Computed values

Within DFT (PBEsol), Ge2 Mg1 Mn1 N4 (Cm) is found to have a mean bond length between the Mn site and its 3 nearest neighbours of 2.031 Å.